NaMoO₃ (#221), thickness: 50 / FDTD / visible light transmittance: 73.2 % / solar transmittance: 43.9 % / selectivity: 1.67